Q: What does r²SCAN give for Zn₂Au₃Cu₄ [P-1, no. 2]?
A: The R(450 nm) is 48 %, the R(550 nm) is 70 %, the R(633 nm) is 85 % and the R(650 nm) is 87 %.

Q: What does r²SCAN give for Sn₃In₁₂Mg [P4/mmm, no. 123]?
A: The R(450 nm) is 88 %, the R(550 nm) is 89 %, the R(633 nm) is 88 % and the R(650 nm) is 88 %.

Task: estimate the r²SCAN result for In₆Ag₆La [Immm, no. 71].
Answer: R(450 nm) 65 %, R(550 nm) 66 %, R(633 nm) 71 % and R(650 nm) 71 %

Task: estimate the r²SCAN result for La2YIr9 [R-3m].
Answer: R(450 nm) 59 %, R(550 nm) 59 %, R(633 nm) 63 % and R(650 nm) 64 %

Q: What does r²SCAN give for GaInLa [P3m1, no. 156]?
A: The R(450 nm) is 47 %, the R(550 nm) is 46 %, the R(633 nm) is 45 % and the R(650 nm) is 45 %.

Q: What does r²SCAN give for RhLa₂Ge [P2₁/m, no. 11]?
A: The R(450 nm) is 45 %, the R(550 nm) is 44 %, the R(633 nm) is 49 % and the R(650 nm) is 49 %.

Task: estimate the r²SCAN result for Ga₂Zn₄Ag₃ [P3m1, no. 156].
Answer: R(450 nm) 80 %, R(550 nm) 79 %, R(633 nm) 79 % and R(650 nm) 80 %

Task: estimate the r²SCAN result for ZnNi₆Ta [P-6m2, no. 187].
Answer: R(450 nm) 57 %, R(550 nm) 59 %, R(633 nm) 63 % and R(650 nm) 63 %

Task: estimate the r²SCAN result for Ga₂Zn₉Mg₃ [Immm, no. 71].
Answer: R(450 nm) 80 %, R(550 nm) 80 %, R(633 nm) 77 % and R(650 nm) 77 %

Task: estimate the r²SCAN result for Ni₉Ti₂As [P4/mmm, no. 123].
Answer: R(450 nm) 62 %, R(550 nm) 61 %, R(633 nm) 62 % and R(650 nm) 63 %

Task: estimate the r²SCAN result for Zn₅Y₆Si [Cmmm, no. 65].
Answer: R(450 nm) 52 %, R(550 nm) 53 %, R(633 nm) 54 % and R(650 nm) 54 %

Task: estimate the r²SCAN+rVV10 result for GaRhCaSr [R3m, no. 160].
Answer: R(450 nm) 52 %, R(550 nm) 51 %, R(633 nm) 50 % and R(650 nm) 49 %